First-principles data

We ran DFT (PBEsol) on Cs4RhCuC4 (P-3m1, No. 164) and found that its computed E_g (direct) is 0.977 eV.
When ordered Ge0.5Si0.5C (P3m1, No. 156) (ε_biax = +1% in the (0001) plane) is calculated with GW (G0W0 from PBEsol), the computed E_g (direct) is 3.941 eV.